Ca₂AsH (P3̄m1) was studied in PBE, where its ρ equals 2.54 g/cm3, its energy above the convex hull of competing phases equals 321 meV per atom and its energy of cohesion equals 2.91 eV per atom. Within the RPA on formation and cohesion (on PBEsol's orbitals), ScPtAs (F4̄3m) (remark: from grey As) is found to have a formation energy in the random phase approximation of -1.16 eV per atom. Within r2SCANh, Sc₃AlO₆ (R3̄) is found to have a net magnetic moment μ of 0.00 μB/atom. Within r2SCAN+rVV10, AuAlO2 (I41/a) (temperature: 300) is found to have a κL along the highest-κ direction at 300 K (r2SCAN, BTE) of 7.13 W m⁻¹ K⁻¹, an average lattice thermal conductivity κL at 300 K without isotope scattering (Boltzmann transport equation, r2SCAN) of 4.98 W m⁻¹ K⁻¹, an average frequency-normalised phonon linewidth at 300 K (Boltzmann transport, r2SCAN) of 4.4 %, a relative coherence contribution to the lattice thermal conductivity at 300 K (BTE, r2SCAN) of 11 %, a r2SCAN BTE 4ph share of heat-carrying phonon scattering at T = 300 K of 14 % and a phonon mean free path at 50% cumulative lattice thermal conductivity at 300 K (BTE, r2SCAN) of 8.3 nm.